## H-terminated Si(110) except at the reaction site, reaction SiH3CH3(g) → SiH2CH3* + H* (dissociative adsorption; SiH2CH3 goes to the Ge atom and H to the Si atom) at two bonded surface atoms (bare Si and bare Ge), 1.25 nm² supercell
r2SCAN+rVV10 results
transition-state interatomic distance of the Si–Ge bond made in the reaction: 2.93 Å
transition-state interatomic distance of the H–Si bond made in the reaction: 1.57 Å
R(Si-H) in the transition-state geometry, bond broken: 1.84 Å
lower bound on the imaginary mode frequency at the first-order saddle point: 197 cm⁻¹

## H-terminated Ge(110) except at the reaction site, reaction SiH3CH3(g) → SiH3* + CH3* (dissociative adsorption) at two bonded surface atoms (bare Ge and bare Ge), 1.36 nm² supercell
r2SCAN+rVV10 results
transition-state interatomic distance of the Si–Ge bond made in the reaction: 3.00 Å
transition-state interatomic distance of the C–Ge bond made in the reaction: 2.19 Å
R(Si-C) in the transition-state geometry, bond broken: 2.29 Å
lower bound on the imaginary mode frequency at the first-order saddle point: 284 cm⁻¹